InGa2AlAs4 (Amm2), -2% uniaxial strain along [100]
functional: DSH
theoretical band gap: 1.35 eV

rhombohedral bismuth ferrite, biaxially strained by +2% in the (10-10) plane, cell otherwise fixed
functional: DFT (LDA)
theoretical band gap: 1.02 eV

Mo3S5Se (R3), lattice fixed to that of Zr3S5Se
functional: DFT-HSE06
theoretical band gap: 1.15 eV

GaAl2BAs4 (R3m), lattice fixed to that of GaAl2BP4
functional: DFT-HSE06
theoretical band gap: 1.40 eV

ordered Sr0.8Ca0.2S (I4/mmm)
functional: DFT-HSE06
theoretical band gap: 3.44 eV

YPd2In (P63/mmc), at 9 GPa
functional: DFT-HSE06
theoretical band gap: 0.00 eV

CuAgHgSiTe4 (I-4)
functional: B1WC
theoretical band gap: 0.68 eV

Ba2AlSi3 (Imm2)
functional: HISS
theoretical band gap: 0.00 eV